Calculations on ScBi2SeS3Cl [Cm] (+0.75% biaxial strain in the (001) plane) with PET-OMat-S+D3(BJ) (machine-learned potential) (remark: doubtful: it relaxed to a cell whose proportions differ from the given one's by over 8%) yield a strain energy per atom of 0.927 meV/atom and a mean in-plane stress (negative in compression) of 0.849 GPa.
Calculations on SiGe4 [R-3m] (+1% biaxial strain in the (11-20) plane) with MACE-MPA-0 (machine-learned potential) yield a strain energy per atom of 2.231 meV/atom and a mean in-plane stress (negative in compression) of 1.551 GPa.
With GGA-PBEsol, we obtain for As7 B3 Ga4 [R3m] ((0001) biaxial strain, ε = -1%) a strain energy per atom of 2.326 meV/atom and a mean in-plane stress (negative in compression) of -2.005 GPa.
Calculations on Mg2Cd3Se3Te2 [R3m] (-4.5% biaxial strain in the (10-10) plane) with GGA-PBEsol yield a strain energy per atom of 24.73 meV/atom and a mean in-plane stress (negative in compression) of -2.844 GPa.
With PET-MAD-S 1.6+D3(BJ) (machine-learned potential), we obtain for ZrTe5 (zirconium pentatelluride) [Cmcm] (+1.5% [001] uniaxial strain, lateral dimensions fixed) a strain energy per atom of 1.370 meV/atom and a uniaxial tensile stress (negative in compression) of 0.850 GPa.
With r²SCAN, we obtain for Al6 As1 In2 P1 Sb6 [Cm] ((001) biaxial strain, ε = -3%) a strain energy per atom of 20.83 meV/atom and a mean in-plane stress (negative in compression) of -4.015 GPa.
Calculations on Ba3CaAg4Se2Te2F4 [I4mm] (+1.6% biaxial strain in the (001) plane) with SevenNet-l3i5 (machine-learned potential) yield a strain energy per atom of 1.722 meV/atom and a mean in-plane stress (negative in compression) of 0.720 GPa.
With CHGNet 0.3.0 (machine-learned potential), we obtain for Mg2 Mn1 Zr2 [I4/mmm] ([110] axis strained uniaxially by -3%) a strain energy per atom of 2.074 meV/atom and a uniaxial tensile stress (negative in compression) of -0.896 GPa.
With SevenNet-l3i5 (machine-learned potential), we obtain for BaSrRhH5 [Imm2] (-2.4% uniaxial strain along [100]) a strain energy per atom of 1.211 meV/atom and a uniaxial tensile stress (negative in compression) of -1.055 GPa.
With MS-PBEl, we obtain for Au5Sn [R32] (+4.5% shear strain between [0001] and [1-100]) (remark: doubtful) a strain energy per atom of 4.013 meV/atom.
Calculations on Al3 Cu1 Ti2 [P6_3/mmc] (shear strain of +1.2% between the [11-20] and [0001] directions) with HSE (remark: doubtful) yield a strain energy per atom of 0.553 meV/atom and a shearing stress (τ) of 0.974 GPa.
With r²SCAN, we obtain for Al2 Ru1 [I4/mmm] ([001] axis strained uniaxially by +0.5%) a strain energy per atom of 0.232 meV/atom and a uniaxial tensile stress (negative in compression) of 1.180 GPa.
With SOGGA, we obtain for Al5 As4 In2 Sb3 [R3m] ([0001] axis strained uniaxially by -0.75%) a strain energy per atom of 0.466 meV/atom and a uniaxial tensile stress (negative in compression) of -0.731 GPa.
Calculations on galena (lead sulfide) [Fm-3m] ((110) biaxial strain, ε = +0.5%) with AM05 yield a strain energy per atom of 0.442 meV/atom and a mean in-plane stress (negative in compression) of 0.532 GPa.
Calculations on Hf4 Ir4 Mo3 W1 Zr4 [P-43m] ((001) biaxial strain, ε = +1.5%) with PET-MAD-S 1.6 (machine-learned potential) yield a strain energy per atom of 8.307 meV/atom and a mean in-plane stress (negative in compression) of 4.796 GPa.
Calculations on Ga1 Li1 S4 Zn2 [I-42m] ((100) biaxial strain, ε∥ = -2.4%, ε⊥ = 0) with r²SCAN yield a strain energy per atom of 10.85 meV/atom and a mean in-plane stress (negative in compression) of -3.684 GPa.
Calculations on B4 Co1 Fe2 La2 Pt1 [C222] ([001] axis strained uniaxially by +0.75%) with PET-MAD-S 1.6 (machine-learned potential) yield a strain energy per atom of 0.554 meV/atom and a uniaxial tensile stress (negative in compression) of 1.649 GPa.
With MACE-MPA-0 (machine-learned potential), we obtain for tetragonal calcium titanate perovskite ([110] axis strained uniaxially by -1.5%) a strain energy per atom of 2.138 meV/atom and a uniaxial tensile stress (negative in compression) of -4.026 GPa.
With SevenNet-0 (machine-learned potential), we obtain for CoPt7 [Fm-3m] (+1% biaxial strain in the (001) plane) a strain energy per atom of 1.204 meV/atom and a mean in-plane stress (negative in compression) of 1.223 GPa.
With PET-MAD-S 1.6 (machine-learned potential), we obtain for Ga3 In1 P1 Sb3 [Amm2] ((100) biaxial strain, ε = -1.5%) a strain energy per atom of 4.271 meV/atom and a mean in-plane stress (negative in compression) of -1.686 GPa.
Calculations on Al1 La1 Ni1 [P-62m] ((0001) biaxial strain, ε = +0.8%) with PET-OMAD-S (machine-learned potential) yield a strain energy per atom of 0.742 meV/atom and a mean in-plane stress (negative in compression) of 0.790 GPa.
Calculations on As2 Ni2 Yb1 [I4/mmm] ((100) biaxial strain, ε = +1%) with SevenNet-0 (machine-learned potential) yield a strain energy per atom of 1.414 meV/atom and a mean in-plane stress (negative in compression) of 1.411 GPa.
Calculations on C7H8N4Te [P2_1] ((010) biaxial strain, ε = -1%) with rVV10 yield a strain energy per atom of 0.025 meV/atom and a mean in-plane stress (negative in compression) of -0.118 GPa.
With SCAN+rVV10, we obtain for Tl4SnSe8 [R3m] (-2.25% uniaxial strain along [0001], other dimensions held) a strain energy per atom of 3.330 meV/atom and a uniaxial tensile stress (negative in compression) of -1.615 GPa.
Calculations on keatite (silica) ([110] axis strained uniaxially by -3%) with PET-OMat-S (machine-learned potential) yield a strain energy per atom of 2.586 meV/atom and a uniaxial tensile stress (negative in compression) of -1.872 GPa.
Calculations on Ac1 Li2 Na1 P2 [P-3m1] ([0001] axis strained uniaxially by -1.6%) with PET-OMat-S (machine-learned potential) yield a strain energy per atom of 1.340 meV/atom and a uniaxial tensile stress (negative in compression) of -1.369 GPa.
With r²SCAN, we obtain for Al2 As3 Na2 [P2_1/c] ((010) biaxial strain, ε = -2.4%) a strain energy per atom of 7.053 meV/atom and a mean in-plane stress (negative in compression) of -2.116 GPa.
With PET-OMat-S (machine-learned potential), we obtain for Hf4InGa [Cmmm] (+2.4% uniaxial strain along [010], other dimensions held) a strain energy per atom of 4.715 meV/atom and a uniaxial tensile stress (negative in compression) of 2.902 GPa.
With r²SCAN, we obtain for Cu2 Rb2 S1 Te1 [Amm2] ([010] axis strained uniaxially by +3%) a strain energy per atom of 1.619 meV/atom and a uniaxial tensile stress (negative in compression) of 0.552 GPa.
Calculations on Ge1 Si7 [Cm] ((010) biaxial strain, ε = -1.6%) with MACE-MPA-0 (machine-learned potential) yield a strain energy per atom of 6.018 meV/atom and a mean in-plane stress (negative in compression) of -2.937 GPa.
Calculations on Cd1 Ga2 N2 O4 Zn3 [P1] ([100] axis strained uniaxially by -1.5%) with PET-MAD-S 1.6 (machine-learned potential) yield a strain energy per atom of 1.722 meV/atom and a uniaxial tensile stress (negative in compression) of -2.929 GPa.
With PET-OMAD-S+D3(BJ) (machine-learned potential), we obtain for zircon-type bismuth vanadate ([001] axis strained uniaxially by +1.5%) a strain energy per atom of 2.105 meV/atom and a uniaxial tensile stress (negative in compression) of 3.137 GPa.